formula	case	theory	remark	segregation energy at the most stable site, relative to a substitutional site in bulk CuAl2 (negative = favorable segregation) [eV]
Si substituting for Al at the (112)[1-10] symmetric tilt grain boundary in θ-CuAl2	one solute atom per 0.83 nm²	DFT-PBEsol	not checked against measurements	-0.03